Calculated properties

* cubic Cd$_{2}$In$_{3}$ in I$\bar{4}$3d: r2SCAN meta-GGA cell volume per atom 27.5 Å3/atom